compound	method	interface separation energy [J/m2]	minimum interfacial distance [Å]	interfacial dipole energy [eV]
tetragonal ZnGeAs2(110) on cubic KBr(100), lattice match 2	r2SCAN+rVV10	0.195	3.49	0.305
Fm-3m RbBr(100) on I-42d CuInSe2(110), fit 2	r2SCAN+rVV10	0.235	2.77	-1.38